| compound | space group | system | method | result |
|---|---|---|---|---|
| InNbS₂ | #187 | (0001) surface plane, outermost layer half a plane of In, subsurface S | r²SCAN | workfunction 3.79 eV |
| Sr₂CoWO₆ | #14 | (010) surface plane, outermost layer O, subsurface O, from the bulk band edges | HSE | IP 6.47 eV |
| ordered W₀.₅Mo₀.₅S₂ | #38 | Re_{W}, in the growth that favours it most | r²SCAN+rVV10 with HSE06 band edges | ΔEf(q = +1) with the Fermi energy at the VBM -0.08 eV; ΔEf(q = 0) with the Fermi energy at the VBM 1.06 eV; ΔEf(q = -1) with the Fermi energy at the VBM 2.57 eV |
| Ba₂P₂O₇ | #62 | (101) surface plane, outermost layer Ba, subsurface BaO₂ and PO₃ | r²SCAN | outward shift δz of outer Ba atoms with respect to mid-slab -0.42 Å |